| compound | symmetry | functional | remark | InAl2As3–GaAl2As3 mixing energy (Imm2 endmembers as reference) [meV per atom] |
|---|---|---|---|---|
| In3GaAl8As12 | No. 8 | DFT (LDA) | doubtful: it includes the strain energy of another functional's geometry | 2.066 |